DFT results

| formula | space group | functional | result |
|---|---|---|---|
| triclinic C₁₂H₁₂CoN₁₀O₁₀S₂ | P-1 | r2SCAN+rVV10 | elastic stiffness C45 -1.8 GPa; elastic stiffness C46 -2.7 GPa; elastic stiffness C56 -1.0 GPa |
| C18H20N2O14S2 | P-1 | r2SCAN+rVV10 | elastic stiffness C24 3.5 GPa; elastic stiffness C25 1.8 GPa; elastic stiffness C26 0.0 GPa; elastic stiffness C34 -1.6 GPa; elastic stiffness C35 3.2 GPa; elastic stiffness C36 -0.5 GPa |